compound; symmetry; theory; computed minimum direct band gap [eV]
Al2AsSb; R3m; PBE+D3(BJ); 0.486